cubic antiperovskite Ca$_{3}$NSb was studied in PBEsol on HSE06 bands + SOC, where its electron mobility averaged over all directions at room temperature equals 188.6 cm²/(V s), its longitudinal electron mobility (parallel to stress, 300 K) equals 188.6 cm²/(V s), its mean electron mobility transverse to the applied stress at room temperature equals 188.6 cm²/(V s), its μ$_{p}$ at room temperature (isotropic average) equals 271.2 cm²/(V s), its hole mobility along the stress direction at room temperature equals 271.2 cm²/(V s) and its mean hole mobility transverse to the applied stress at room temperature equals 271.2 cm²/(V s). α-CsCl [Pm-3m] was studied in PBEsol, where its optical birefringence (extraordinary minus ordinary) equals 0.000. B2 HfRu was studied in PBE, where its elastic constant C$_{44}$ equals 76.82 GPa, its VRH Poisson's ratio equals 0.287, its polycrystalline longitudinal elastic wave velocity v$_{l}$ equals 4.855 km/s, its polycrystalline shear wave velocity equals 2.654 km/s and its Θ$_{D}$ (elastic) equals 342.8 K. As measured, MgSiO3 (enstatite, Pbca) has a band gap of 8.8 eV (300 K, normal-incidence specular reflectance). MgSiO3 [R-3c] was studied in HSE06@PBE, where its theoretical band gap equals 5.69 eV.